{"formula": "Ba3ScGa2O8", "sg": "C2/m, no. 12", "xc": "r²SCAN", "conduction-band density-of-states effective mass [mₑ]": 3.2, "conduction band effective density of states N_c at room temperature [cm⁻³]": 1.4e+20, "splitting between the lowest CB and the next like-spin CB [eV]": 3.97, "energy separation to the opposite-spin conduction band minimum [eV]": 3.19, "hole eff. mass [mₑ]": 2.2, "m_h* (DOS) [mₑ]": 3.3}
{"formula": "KAuCl2", "sg": "R-3m, no. 166", "xc": "r2SCAN+rVV10 shifted to the HSE06 gap", "n_o(589 nm)": 1.58, "index of refraction for c-polarized light (589 nm)": 1.77}
{"formula": "Ca3Mg2In", "sg": "Cmmm, no. 65", "xc": "r²SCAN", "density of states at the Fermi level [per eV per atom]": 0.60}
{"formula": "K2LiBO3", "sg": "C2, no. 5", "xc": "r²SCAN", "conduction-band density-of-states effective mass [mₑ]": 0.54, "conduction band effective density of states N_c at room temperature [cm⁻³]": 1e+19, "ΔE to next CB [eV]": 1.86, "hole eff. mass [mₑ]": 11, "m_h* (DOS) [mₑ]": 17, "valence band effective density of states N_v at room temperature [cm⁻³]": 1.8e+21}
{"formula": "SrMg2F6", "sg": "P-31m, no. 162", "xc": "r²SCAN", "effective mass of electrons in the (001) plane [mₑ]": 0.55, "effective mass of electrons along the crystallographic c axis [mₑ]": 0.56}
{"formula": "Mg2NiRh2PdZn2", "sg": "P-4m2, no. 115", "xc": "r²SCAN", "volume-normalised absorption cross-section of a small spherical particle in water over 400–700 nm [μm²/μm³]": 20, "volume-normalised absorption cross-section of a small spherical particle in water over 700–1350 nm [μm²/μm³]": 5.8}
{"formula": "Sc5RuIn2", "sg": "Pbam, no. 55", "xc": "r²SCAN", "ρλ along the worst axis [×10⁻¹⁶ Ω m²]": 29.2}
{"formula": "Nb2PtSe2S4", "sg": "C2/m, no. 12", "xc": "r2SCAN+rVV10", "elastic constant C44 [GPa]": 22.9, "elastic constant C55 [GPa]": 19.1, "elastic constant C66 [GPa]": 12.3, "elastic constant C15 [GPa]": 2.6, "elastic constant C25 [GPa]": 4.3, "elastic constant C35 [GPa]": 22.9}